| compound | symmetry | system | functional | remark | result |
|---|---|---|---|---|---|
| vanadium monosulfide | P-6m2 | - | DFT (r2SCAN) | - | density of states within about 0.4 eV of the Fermi level 0.690 states/eV per atom |
| Mo4Pd7Pt | C2 | - | DFT (PBEsol) | - | density of states within about 0.4 eV of the Fermi level 0.651 states/eV per atom; energy of mixing from MoPt2 and MoPd2 in the Immm structure -5.676 meV/atom |
| Ga2Al3N2P3 | P1 | Si(Al) (site 2 of 3), 1 in 9 | DFT (PBEsol) | doubtful | substitution energy 0.94 eV |
| LaSc2Al3 | P4/mmm | (110) slab, 9.8 Å film | DFT (LDA) | doubtful: it includes the strain energy of another functional's geometry | surface energy 1.28 J/m2 |
| CsK2Br3 | I4/mmm | - | hybrid DFT (HSE06) | - | volume 41.9 Å³/atom |
| ScZr5Ru4 | P4/mmm | - | PET-OMat-S (machine-learned potential) | - | lowest optical phonon at the zone centre (negative if imaginary) 48.59 cm⁻¹ |
| Sn6Ge5Si | P3m1 | - | optPBE-vdW | - | density of states within about 0.4 eV of the Fermi level 0.187 states/eV per atom |
| ScHfPtPd | F-43m | neutral Sc(Hf), 32-atom cell, from the pure elements | AM05 | doubtful: it includes the strain energy of another functional's geometry | defect formation energy -0.59 eV |
| strontium orthostannate | P4_2/ncm | - | hybrid DFT (HSE06) | - | lattice constant a 5.780 Å; lattice constant c 12.43 Å |
| WRh3 | Pm-3m | (311) slab, 10.4 Å film | DFT (PBEsol) | - | surface energy 3.08 J/m2 |
| tungsten diarsenide | Cmc2_1 | - | PET-OMat-S (machine-learned potential) | - | energy of formation 0.02 eV/atom |
| YRh7 | Fm-3m | neutral Rh vacancy (next to 12 Rh), 32-atom cell, Y-rich | PET-OMat-S (machine-learned potential) | - | defect formation energy 2.35 eV |
| ZrVO4 | C2/m | - | PET-OMat-S (machine-learned potential) | - | shear modulus (Hill average) 48.94 GPa; Young's modulus (Hill average) 131.8 GPa; Poisson's ratio (Hill average) 0.347 |
| ordered InP0.5Sb0.5 | P3m1 | Sn(P), 1 in 9 | hybrid DFT (HSE06) | - | density of states within about 0.4 eV of the Fermi level 0.147 states/eV per atom |
| ordered AgGaS0.5Te1.5 | C2 | - | hybrid DFT (HSE06) | - | lattice constant a 13.05 Å; lattice constant b 6.293 Å; lattice constant c 6.162 Å; density 5.648 g/cm³; mean distance to the nearest neighbour 2.502 Å; β of the conventional cell 116.5 ° |
| TaRu5 | C2/c | neutral Ta(Ru) (next to 10 Ru and 2 Ta), 36-atom cell | DFT (r2SCAN) | - | mean outward shift of the defect site's first shell of neighbours 0.043 Å; largest shift of a host atom 0.137 Å |